Calculated properties

We ran LDA on Y4In3GaSe2 [Pm, #6] and found that its density of states within about 0.2 eV of the Fermi level is 0.240 states/eV per atom. We ran optB88-vdW on Co3RhAs4 [Pm, #6] and found that its formation energy is -0.19 eV/atom. We ran PBEsol on La3Zn2Ga [P4/mmm, #123] (+1.5% equibiaxial strain in (100)) and found that its lowest optical phonon at the zone centre (negative if imaginary) is 58.27 cm⁻¹. When Mg2GaBiO6 [R3] is calculated with mBEEF (remark: doubtful: the cell isn't fully relaxed), the formation energy is -2.05 eV/atom. When Zr2N2O [I4/mmm, #139] is calculated with LDA, the formation energy is -2.43 eV/atom. When AcCuTeO6 [P312, #149] is calculated with HSE06, the largest spin moment on one atom is 1.105 μB. We ran PBEsol on SrCaHf2N4 [P4mm, #99] (+0.8% equibiaxial strain in (001)) and found that its volume is 16.1 Å³/atom. We ran r²SCAN+rVV10 on ZnCd4S2Se3 [R3m, #160] (-2% equibiaxial strain in (0001)) and found that its volume is 25.2 Å³/atom. When In4Se3S [R3m, #160] (+1% strain along the [11-20] axis, no transverse cell relaxation) is calculated with MACE-MPA-0+D3(BJ) (machine-learned potential) (remark: without LO-TO splitting), the highest zone-center phonon frequency is 262 cm-1. When DyPtSi3 [I4mm] is calculated with PBEsol, the net magnetic moment is 0.92 μB/atom. When ErAlO3 [R-3c, #167] is calculated with PBEsol+U+D4, the net magnetic moment is 0.60 μB/atom. When LiTaSe2 [P-6m2, #187] is calculated with PBE0-1/3, the calculated smallest direct gap is 2.882 eV. We ran HSE06 on Mg2Sc2Cu [I4/mmm] and found that its elastic constant C33 is 62.35 GPa, its elastic constant C44 is 57.73 GPa, its Poisson's ratio (Hill average) is 0.234, its longitudinal speed of sound in a polycrystal is 5.709 km/s, its transverse speed of sound in a polycrystal is 3.365 km/s and its elastic Debye temperature is 402.8 K. We ran r2SCAN on TbCo2B2 [I4/mmm, #139] (remark: not the ground state) and found that its calculated band gap is 0.00 eV. We ran MACE-MPA-0 (machine-learned potential) on La4Pt4SbAs3 [Imm2, #44] and found that its volume is 23.7 Å³/atom. When KTlO2 [P-3m1] is calculated with SCAN0, the calculated smallest direct gap is 3.035 eV. When YInGa2N4 [I-4, #82] (-2.4% equibiaxial strain in (001)) is calculated with PBEsol, the energy relative to the unstrained cell is 6.518 meV/atom and the mean in-plane stress, positive in tension is -3.295 GPa. When InB4N2As3 [R3m, #160] is calculated with PBEsol, the density of states within about 0.2 eV of the Fermi level is 0.135 states/eV per atom. We ran r2SCAN on Sc2ZrGa [Pmmm, #47] and found that its formation energy is -0.26 eV/atom. When VW3N4 [Amm2] is calculated with HSE06, the density of states within about 0.2 eV of the Fermi level is 0.408 states/eV per atom. When LaY3O6 [Cm, #8] is calculated with r2SCAN, the density is 5.833 g/cm³, the mean distance to the nearest neighbour is 2.265 Å, the lattice constant a is 13.43 Å, the lattice constant b is 3.678 Å, the lattice constant c is 6.563 Å and the β of the conventional cell is 118.2 °. We ran OFR2 on NiAl2 [Fm-3m] and found that its calculated band gap is 0.00 eV. When Hg2Zn3S5 [R3m, #160] (ε_[11-20] = -1%, uniaxial) is calculated with SevenNet-l3i5 (machine-learned potential) (remark: without LO-TO splitting), the highest zone-center phonon frequency is 315 cm-1. We ran CAM-B3LYP on SrBi2O4 [R-3m, #166] (ε_[11-20] = +4.5%, uniaxial) and found that its calculated smallest direct gap is 6.147 eV. We ran optPBE-vdW on MnCo2AuN [P4/mmm, #123] and found that its net magnetic moment is 1.21 μB/atom. When CaPd2Ga3 [P6/mmm, #191] is calculated with r2SCAN, the density of states within about 0.2 eV of the Fermi level is 0.446 states/eV per atom, the Drude plasma energy (mean over directions) is 5.804 eV, the Drude plasma energy (in the basal plane) is 5.726 eV, the Drude plasma energy (along c) is 5.955 eV, the resistivity times mean free path, ρλ (mean over directions) is 11.16 10⁻¹⁶ Ω m² and the resistivity times mean free path, ρλ (in the basal plane) is 11.26 10⁻¹⁶ Ω m². When LaIrAs [I41md, #109] (+2% equibiaxial strain in (100)) is calculated with HSE06, the volume is 22.1 Å³/atom. When Cs2ZrCl6 [P-3m1] is calculated with HSE12+SOC, the lowest optical phonon at the zone centre (negative if imaginary) is 35.18 cm⁻¹. We ran HSE06 on AgCaAsO4 [I-4] and found that its density is 3.814 g/cm³, its mean distance to the nearest neighbour is 1.869 Å, its lattice constant a is 4.933 Å, its lattice constant c is 10.26 Å and its mean distance from the Ca site to its 4 nearest neighbours is 2.238 Å. When Zr6AuAg [Pm-3, #200] is calculated with EAM (force field) (remark: without LO-TO splitting), the highest zone-center phonon frequency is 273 cm-1. We ran OFR2 on MnFe2Ru [I4/mmm, #139] and found that its density of states within about 0.2 eV of the Fermi level is 1.513 states/eV per atom and its mean Fermi velocity is 3.319 10⁵ m/s. We ran mBEEF on La7Zn [Fm-3m] and found that its formation energy is -0.03 eV/atom.